Calculated properties

Within r2SCAN, As1 In4 N1 P2 in C2, no. 5 is found to have a total energy with respect to the Pmm2 configuration with 29% unlike-atom pairs of -26.94 meV/atom.